Calculated properties

Calculations on a dilute Mn dopant in orthorhombic Cr₂B with r2SCAN (remark: it replaces Cr; with a chemical potential of 0.0 eV for the replaced atom) yield a heat of solution with respect to the pure elemental solute of -0.05 eV.
Calculations on the (001) surface of Sb8Se3S9 (P-1) (ending in Se over S, 2 Sb, 2 S and 2 S and, on the other side, ending in Se over S, 2 Sb, 2 S and Se) with r2SCAN+rVV10 yield a mean surface energy γ of 0.23 J/m² and an average isotropic surface stress (positive = tensile) of 0.2 N/m.
With r2SCAN+rVV10 with HSE06 band edges, we obtain for antisite arsenic on the aluminum sublattice (AsAl) in ordered AlSb₀.₅As₀.₅ (I4̄2d, no. 122) (in the growth that favours it most) a formation energy at the VBM for charge state +2 of 1.27 eV, a formation energy at the VBM for charge state +1 of 1.55 eV, a formation energy at the VBM for charge state 0 of 2.30 eV, a formation energy at the VBM for charge state -1 of 4.18 eV and a formation energy at the VBM for charge state -2 of 5.96 eV.
With HSE06, we obtain for a substitutional carbon impurity at the oxygen site (CO) in Gd2S3-type Y₂O₃ (Pnma, no. 62) (site 4c at 0.13 0.25 0.78) (remark: further charges may be stable) a transition level (+1/+4) above Ev of 2.35 eV, a transition level (+1/+4) below Ec of 1.92 eV, a donor level (0/+1) above Ev of 2.79 eV, a donor level (0/+1) below Ec of 1.49 eV, an acceptor level (-1/0) above Ev of 3.33 eV and an acceptor level (-1/0) below Ec of 0.95 eV.